Computed values

crystal & space group & functional & calculated band-gap energy [eV] \\
\hline
RbNaMoO$_{4}$ & #82 & G0W0 with spin-orbit coupling & 7.76 \\